First-principles data

Crystal & Symmetry & Theory & Result \\
\hline
SrBa$_{3}$Si$_{8}$O$_{8}$N$_{8}$ & P1 & DFT (r2SCAN) & shortest Si–O bond length 1.61 Å; shortest Si–N bond length 1.73 Å; shortest Sr–O bond length 2.50 Å; shortest Ba–O bond length 2.60 Å \\
ZnNi$_{3}$Pa$_{2}$Ge$_{4}$ & P$\bar{4}$m2 & DFT (r2SCAN) & shortest Ni–Ge bond length 2.29 Å; shortest Zn–Ge bond length 2.45 Å; shortest Pa–Ge bond length 3.11 Å \\
Os$_{4}$ThAs$_{12}$ & Im$\bar{3}$ & DFT (r2SCAN) & shortest Os–As bond length 2.45 Å; shortest Th–As bond length 3.23 Å \\
Cu$_{2}$Bi$_{2}$O$_{2}$SeS & P4mm & DFT (r2SCAN) & shortest Bi–O bond length 2.30 Å; shortest Cu–S bond length 2.35 Å; shortest Cu–Se bond length 2.55 Å \\